DFT results

Formula; Case; Method; Remark; Equilibrium charge state for EF = E_VBM of 4H-SiC [e]; q(EF = EC), 4H-SiC [e]
Si vacancy with added H near the interface of SiO2 on the polar faces of 4H-SiC; depth 3.2 Å in the 4H-SiC, SiO2 on Si-face (0001), interface 1; r²SCAN; "one site in one model; shallow levels aren't counted; the defect moves or rebonds away from this site; a broken-symmetry spin state"; 1; -3
interstitial H near the interface of Al2O3 on 4H-SiC(0001); 4.9 Å into the amorphous Al2O3 from interface 1, the Si face, (0001), of 4H-SiC against Al2O3, bonded to 1 O at charge +1, bonded to 2 Al at charge -1; HISS; "one site in one model; shallow levels aren't counted; its depth differs with its charge"; 1; -1